{"formula": "α-cristobalite SiO2(101) slab bearing 4.9 single silanols (≡Si-OH) per square nanometer of surface", "case": "band of the O-H stretch of weakly hydrogen-bonded OH bonded to Si (the higher in wavenumber of 2 such; 3 modes per cell) at the reacting site before the step O-H* + HfCl4 → O-HfCl3* + HCl, cell area 1.6 nm²", "xc": "r2SCAN+rVV10", "remark": "not checked against measurements", "infrared intensity (per cell, field normal to the surface) [km/mol]": 13}